DFT results

Crystal  Case  Theory  Remark  Result
nitrogen dangling bond with two Ga neighbours and one Al neighbour plus an added F atom, near the interface of Si3N4 grown on the polar faces of Al0.25Ga0.75N  1.1 Å into the Al0.25Ga0.75N from interface 2, the N face, (000-1), of Al0.25Ga0.75N against Si3N4  HSE06  one site in one model; a lower structure may be missing; the passivant doesn't stay bonded at the defect; the defect moves or rebonds away from this site; a nearby site is lower; a lower state of another sort isn't counted; its depth differs with its charge; this method missed its lab check  thermodynamic charge transition level ε(0/-1) referenced to the Al0.25Ga0.75N valence band maximum 1.28 eV
an O vacancy near the interface of SiO2 on the polar faces of Al0.25Ga0.75N  4.4 Å into the amorphous SiO2 from interface 1, the metal face, (0001), of Al0.25Ga0.75N against SiO2, at a site bonded to 2 Si  r²SCAN  one site in one model; includes a wider rearrangement of the stack; not converged with the cell's size; the same calculation in HSE06 missed its lab check  thermodynamic charge transition level ε(+2/+1) referenced to the Al0.25Ga0.75N valence band maximum 1.79 eV; thermodynamic charge transition level ε(+1/0) referenced to the Al0.25Ga0.75N valence band maximum 2.65 eV
H interstitial near the Al2O3/Al0.25Ga0.75N(0001) interface  4.6 Å into the amorphous Al2O3 from interface 2, the N face, (000-1), of Al0.25Ga0.75N against Al2O3, bonded to 1 O at charge +1, bonded to 2 Al at charge -1  HSE06  one site in one model; a metastable level; this method missed its lab check  thermodynamic charge transition level ε(0/-1) referenced to the Al0.25Ga0.75N valence band maximum 1.44 eV; conduction band minimum of Al0.25Ga0.75N minus the (0/-1) charge transition level 2.27 eV; Fermi level above the amorphous Al2O3 VBM at which charge states 0 and -1 have equal formation energy 2.11 eV; energy from the 0/-1 transition level up to the amorphous Al2O3 CBM 3.33 eV